PET-OMat-S (machine-learned potential) gives the Sn-Pb compound SnPb [#123] ((3,3) superlattice) a mean atomic volume of 30.1 Å³/atom.